First-principles data

amorphous InGaZnO4 of low density (4.75 g/cm³), O atom (neighbours Ga at 1.82 Å (which has 4 O), Ga at 1.83 Å (4 O); 3.11 Å from the defect) at an O vacancy (charge 0; the missing O was bonded to 2 In, 1 Ga and 1 Zn; nearest metals Ga at 2.0 Å, Zn at 2.5 Å, In at 2.6 Å, In at 2.9 Å and Zn at 3.3 Å)
functional: LAK ΔSCF on r²SCAN geometries
remark: not checked against measurements; a learned potential made the glass
O 1s core-level shift (CLS) from the mean O binding energy in the pristine film: -0.42 eV